Simulation summary

Task: estimate the r2SCAN meta-GGA result for a vacancy–H defect pair (Vac_Al–H_i) in theta-aluminium oxide (charge -1, Cs symmetry, local vibrational mode: the only one, mainly a stretch of O-H).
Answer: fractional contribution of the defect's hydrogen atom to the kinetic energy of the mode 0.94 and fraction of the mode's kinetic energy on one O atom 0.97 Å from the defect H atom 0.06

Task: estimate the r2SCAN meta-GGA result for Mg on In's site next to P on In's site in zinc-blende InP (F-43m) (charge -1, C1 symmetry, local vibrational mode: the 8th highest of 14 found about its light atoms, mostly of atoms other than the defect's P and Mg, in a phonon gap) (remark: further local modes may be missing).
Answer: fractional contribution to the mode kinetic energy from one P neighbor 2.28 Å from the defect's P 0.59, fractional contribution to the mode kinetic energy from one P neighbor 2.26 Å from the defect's P 0.15 and fractional contribution of the defect's phosphorus atom to the kinetic energy of the mode 0.06

Task: estimate the r2SCAN meta-GGA result for a Hf–N defect pair (Hf_Al–N_O) in rhombohedral lanthanum aluminum oxide (R-3c) (charge +2, C1 symmetry, local vibrational mode: the only one found about its light atoms).
Answer: fractional contribution of the defect's nitrogen atom to the kinetic energy of the mode 0.55, fraction of the mode's kinetic energy on one O atom 1.53 Å from the defect N atom 0.12, mode KE fraction on one nearby O 0.07, fraction of the mode's kinetic energy on one Al atom 1.90 Å from the defect N atom 0.06 and angle of the mode eigenvector to the crystallographic c axis at the defect's nitrogen atom 45 deg

Q: What does r2SCAN meta-GGA give for a H–H defect pair (H_i–H_i) in tetragonal stannous oxide (charge +2, C1 symmetry, local vibrational mode: the 4th highest of 6, a bend or wag of H across its bond to O) (remark: the structure may be metastable in r2SCAN)?
A: The E_kin(atom)/E_kin(mode) for the defect H closer to its nearest O is 0.96, the fraction of the mode's kinetic energy on one O atom 0.98 Å from the defect H atom is 0.03 and the vibration angle from the c-axis for the defect H atom that is closer to its nearest O neighbor is 58 deg.

Q: What does r2SCAN meta-GGA give for a Mg–N defect pair (Mg_Sc–N_O) in cubic scandium(III) oxide (Ia-3) (charge +3, C1 symmetry, local vibrational mode: the highest of 2, mainly a stretch of O-N)?
A: The fractional contribution of the defect's nitrogen atom to the kinetic energy of the mode is 0.60, the fraction of the mode's kinetic energy on one O atom 1.34 Å from the defect N atom is 0.33, the fraction of the mode's kinetic energy on one O atom 1.39 Å from the defect N atom is 0.07 and the vibration angle of the defect's N atom from a ⟨110⟩ direction is 2 deg.

Q: What does r2SCAN meta-GGA give for a Ti–O defect pair (Ti_Si–O_i) in 4H-carborundum (P6_3mc) (4H polytype, charge +1, Cs symmetry, local vibrational mode: the 2nd highest of 2, mostly of atoms other than the defect's O) (remark: may lie within the host's longitudinal optical band)?
A: The fractional contribution to the mode kinetic energy from a C neighbour 1.37 Å away from the O of the defect is 0.68, the modal KE fraction (nearby Si, higher value of 2) is 0.10 and the fractional contribution of a nearby silicon atom to the kinetic energy of the mode (lesser of 2 such contributions) is 0.10.

Task: estimate the r2SCAN meta-GGA result for a vacancy–H defect pair (Vac_Se–H_i) in zinc-blende ZnSe (F-43m) (charge -1, C2v symmetry, local vibrational mode: the highest of 3, an asymmetric Zn-H-Zn stretch) (remark: the cell may be too small).
Answer: fractional contribution of the defect's hydrogen atom to the kinetic energy of the mode 0.99 and vibration angle of the defect's H atom from a ⟨110⟩ direction 0 deg

Task: estimate the r2SCAN meta-GGA result for an Al–P defect pair (Al_Zn–P_Te) in sphalerite zinc telluride (charge 0, C3v symmetry, local vibrational mode: the 5th highest of 6 found about its light atoms, mostly of atoms other than the defect's P and Al, in a phonon gap) (remark: the defect has a further local mode, which wasn't calculated; further local modes may be missing).
Answer: maximum kinetic energy distribution (KED) fraction among the 3 zinc atoms 2.36 Å from the defect's phosphorus 0.16, kinetic energy fraction of the mode localized on the 2nd largest contributor of the 3 Zn neighbors at 2.36 Å from the defect P 0.15, mode KE fraction on one Zn at 2.36 Å from defect P (3rd highest of 3 values) 0.13, normalized kinetic energy distribution (KED) weight of the Te atom contributing most to the mode out of 4 nearby 0.11, fractional contribution of a nearby tellurium atom to the kinetic energy of the mode (2nd highest of 4 such contributions) 0.10 and squared amplitude of the normalized mass-weighted eigenvector on a nearby Te atom (3rd largest value among 4 such atoms) 0.10

Q: What does r2SCAN meta-GGA give for a N–S defect pair (N_O–S_O) in wurtzite zinc(II) oxide (charge -1, C1 symmetry, local vibrational mode: the highest of 4)?
A: The fractional contribution of the defect's nitrogen atom to the kinetic energy of the mode is 0.86, the fractional contribution to the mode kinetic energy from a Zn neighbour 1.90 Å away from the N of the defect is 0.04, the fractional contribution to the mode kinetic energy from a Zn neighbour 1.91 Å away from the N of the defect is 0.03 and the angle of the mode eigenvector to the crystallographic c axis at the defect's nitrogen atom is 72 deg.

Task: estimate the r2SCAN meta-GGA result for a S–Sc defect pair (S_N–Sc_Ga) in wurtzite gallium(III) nitride (charge +1, C3v symmetry, local vibrational mode: the highest of 2, 2-fold degenerate, in a phonon gap).
Answer: fractional contribution of the defect's sulfur atom to the kinetic energy of the mode 0.75, maximum kinetic energy distribution (KED) fraction among the 3 gallium atoms 2.25 Å from the defect's sulfur 0.08, kinetic energy fraction of the mode localized on the 2nd largest contributor of the 3 Ga neighbors at 2.25 Å from the defect S 0.07 and mode KE fraction on one Ga at 2.25 Å from defect S (3rd highest of 3 values) 0.07

Task: estimate the r2SCAN meta-GGA result for a N–P defect pair (N_Se–P_Se) in 2H-tungsten(IV) selenide (2H polytype, at the measured lattice, charge 0, C1 symmetry, local vibrational mode: the 2nd highest of 7).
Answer: fractional contribution of the defect's nitrogen atom to the kinetic energy of the mode 0.94, fractional contribution to the mode kinetic energy from a W neighbour 1.99 Å away from the N of the defect 0.02 and angle of the mode eigenvector to the crystallographic c axis at the defect's nitrogen atom 17 deg

Task: estimate the r2SCAN meta-GGA result for a Se–H defect pair (Se_As–H_i) in zinc-blende gallium(III) arsenide (F-43m) (charge 0, C3v symmetry, local vibrational mode: the 2nd highest of 2, a bend or wag of H across its bond to Ga, 2-fold degenerate).
Answer: fractional contribution of the defect's hydrogen atom to the kinetic energy of the mode 0.99

Task: estimate the r2SCAN meta-GGA result for a vacancy–H defect pair (Vac_As–H_i) in cubic boron monoarsenide (F-43m) (charge +1, C3v symmetry, local vibrational mode: the 3rd highest of 3 found about its light atoms, mostly of atoms other than the defect's H, in a phonon gap).
Answer: fractional contribution to the mode kinetic energy from a B neighbour 1.20 Å away from the H of the defect 0.79 and fractional contribution of the defect's hydrogen atom to the kinetic energy of the mode 0.07

Task: estimate the r2SCAN meta-GGA result for a C–N defect pair (C_B–N_B) in h-boron nitride (P6_3/mmc) (at the measured lattice, charge -1, C1 symmetry, local vibrational mode: the only one, mainly a stretch of N-C) (remark: the structure may be metastable in r2SCAN; may lie within the host's longitudinal optical band).
Answer: fractional contribution of the defect's carbon atom to the kinetic energy of the mode 0.50, fraction of the mode's kinetic energy on one N atom 1.28 Å from the defect C atom 0.33, fraction of the mode's kinetic energy on one N atom 1.42 Å from the defect C atom 0.03 and angle of the mode eigenvector to the crystallographic c axis at the defect's carbon atom 78 deg

Task: estimate the r2SCAN meta-GGA result for La on Hf's site next to N on O's site in HfO2 (Pca21) (charge 0, at a 4-fold site of O, C1 symmetry, local vibrational mode: the only one, mainly a stretch of O-N) (remark: the structure may be metastable in r2SCAN; may lie within the host's longitudinal optical band).
Answer: fractional contribution of the defect's nitrogen atom to the kinetic energy of the mode 0.42 and fraction of the mode's kinetic energy on one O atom 1.53 Å from the defect N atom 0.38

Q: What does r2SCAN meta-GGA give for a P-for-S substitution (P_S) in zinc-blende ZnS (charge -1, Td symmetry, local vibrational mode: the 2nd highest of 2, mostly of atoms other than the defect's P, in a phonon gap)?
A: The maximum kinetic energy distribution (KED) fraction among the 4 zinc atoms 2.26 Å from the defect's phosphorus is 0.13, the kinetic energy fraction of the mode localized on the 2nd largest contributor of the 4 Zn neighbors at 2.26 Å from the defect P is 0.13, the mode KE fraction on one Zn at 2.26 Å from defect P (3rd highest of 4 values) is 0.13 and the kinetic energy fraction of the mode localized on the 4th largest contributor of the 4 Zn neighbors at 2.26 Å from the defect P is 0.13.

Task: estimate the r2SCAN meta-GGA result for a Si–vacancy defect pair (Si_Hf–Vac_Hf) in ordered Hf0.5Zr0.5O2 (Pc) (polar orthorhombic phase, Hf and Zr in alternate (001) planes, charge -4, C1 symmetry, local vibrational mode: the 3rd highest of 3, mainly a stretch of O-Si) (remark: may lie within the host's longitudinal optical band).
Answer: fraction of the mode's kinetic energy on one O atom 1.66 Å from the defect Si atom 0.53, fractional contribution of the defect's silicon atom to the kinetic energy of the mode 0.13, fraction of the mode's kinetic energy on one O atom 1.65 Å from the defect Si atom 0.10, fraction of the mode's kinetic energy on one O atom 1.58 Å from the defect Si atom 0.07 and fraction of the mode's kinetic energy on one O atom 1.70 Å from the defect Si atom 0.07

Task: estimate the r2SCAN meta-GGA result for Si on Ge's site next to Si on Ge's site in diamond-cubic Ge (Fd-3m) (at the measured lattice, charge 0, D3d symmetry, local vibrational mode: the 2nd highest of 3, shared by the defect's Si and Si, 2-fold degenerate).
Answer: mode kinetic energy fraction on one of the two defect Si atoms 0.41, modal KE fraction on the other defect Si 0.41, higher of the kinetic energy distribution (KED) fractions for the 2 germanium atoms 2.41 Å from the defect's silicon 0.03, mode KE fraction on one Ge at 2.41 Å from defect Si (lower of 2 values) 0.03, maximum kinetic energy distribution (KED) fraction among the 4 germanium atoms 2.42 Å from the defect's silicon 0.03 and kinetic energy fraction of the mode localized on the 2nd largest contributor of the 4 Ge neighbors at 2.42 Å from the defect Si 0.03

Task: estimate the r2SCAN meta-GGA result for a vacancy of As next to interstitial H in CuAu-I ordered InGaAs2 (P-4m2) (In and Ga in alternate (001) planes (the real alloy is mostly random), charge +2, C2v symmetry, local vibrational mode: the 2nd highest of 3, a bend or wag of H across its bonds to In and In) (remark: the structure may be metastable in r2SCAN).
Answer: fractional contribution of the defect's hydrogen atom to the kinetic energy of the mode 0.99 and angle of the mode eigenvector to the crystallographic c axis at the defect's hydrogen atom 0 deg

Task: estimate the r2SCAN meta-GGA result for a Ge–C defect pair (Ge_C–C_i) in cubic C (carbon) (Fd-3m) (charge -2, Cs symmetry, local vibrational mode: the 3rd highest of 5 found about its light atoms, mostly of atoms other than the defect's C) (remark: the defect has a further local mode, which wasn't calculated).
Answer: fractional contribution to the mode kinetic energy from one C neighbor 1.33 Å from the defect's C 0.36, normalized kinetic energy distribution (KED) weight of the C atom contributing most to the mode out of 4 nearby 0.10, fractional contribution of a nearby carbon atom to the kinetic energy of the mode (2nd highest of 4 such contributions) 0.10, fractional contribution to the mode kinetic energy from one C neighbor 1.38 Å from the defect's C 0.07, squared amplitude of the normalized mass-weighted eigenvector on a nearby C atom (3rd largest value among 4 such atoms) 0.05 and fractional contribution of a nearby carbon atom to the kinetic energy of the mode (4th highest of 4 such contributions) 0.03

Q: What does r2SCAN meta-GGA give for a P–P defect pair (P_Te–P_Te) in cubic cadmium(II) telluride (charge +2, C1 symmetry, local vibrational mode: the highest of 7 found about its light atoms, shared by the defect's P and P)?
A: The modal KE fraction on the other defect P is 0.56, the mode kinetic energy fraction on one of the two defect P atoms is 0.44 and the vibration angle from a ⟨111⟩ direction for the other defect P atom is 21 deg.

Q: What does r2SCAN meta-GGA give for a Ga–O defect pair (Ga_Si–O_i) in zinc-blende Si0.5Ge0.5 (an ordered alloy, charge -1, Cs symmetry, local vibrational mode: the 2nd highest of 3)?
A: The fractional contribution to the mode kinetic energy from a Si neighbour 1.61 Å away from the O of the defect is 0.40, the fractional contribution of the defect's oxygen atom to the kinetic energy of the mode is 0.39, the fractional contribution to the mode kinetic energy from a Ge neighbour 1.81 Å away from the O of the defect is 0.18 and the vibration angle of the defect's O atom from a ⟨111⟩ direction is 16 deg.

Task: estimate the r2SCAN meta-GGA result for a N–Si defect pair (N_O–Si_Hf) in tetragonal HfSiO4 (hafnium orthosilicate) (I4_1/amd) (charge 0, Cs symmetry, local vibrational mode: the 3rd highest of 3, mostly of atoms other than the defect's Si and N, in a phonon gap) (remark: may depend on the cell's size and k-points; may lie within the host's longitudinal optical band).
Answer: mode kinetic energy fraction on O at 1.81 Å from the defect Si atom (higher value of 2 such neighbors) 0.03 and fraction of the mode's kinetic energy on an O atom 1.81 Å from the defect's Si (smaller fraction of 2 such atoms) 0.03

Q: What does r2SCAN meta-GGA give for Na on Ca's site next to O on F's site in CaF2 (Fm-3m) (charge +2, Cs symmetry, local vibrational mode: the highest of 2, mainly a stretch of F-O) (remark: the structure may be metastable in r2SCAN; the structure changed as it relaxed)?
A: The fractional contribution of the defect's oxygen atom to the kinetic energy of the mode is 0.55, the fraction of the mode's kinetic energy on one F atom 1.41 Å from the defect O atom is 0.44 and the vibration angle of the defect's O atom from a ⟨110⟩ direction is 8 deg.